{"formula": "amorphous In-Zn oxide (In:Zn = 1:5)", "case": "Zn atom (with a share of the trapped electrons; neighbours O at 1.96, 2.03 and 2.24 Å; nearest metal Zn at 2.52 Å; 1.94 Å from the defect) at an O vacancy holding one H (charge -1; as H on metal; the missing O was bonded to 1 In and 3 Zn; nearest metals Zn at 1.7 Å, Zn at 1.9 Å, In at 2.1 Å, Zn at 2.6 Å and Zn at 2.9 Å)", "xc": "DFT (r2SCAN)", "remark": "a learned potential made the glass; it may ionize in a larger cell; metals trap two of the electrons, and in HSE06 such forms are almost never as stable as charge +1", "defect-induced increase in the s-electron population of the atom's sphere": 0.12}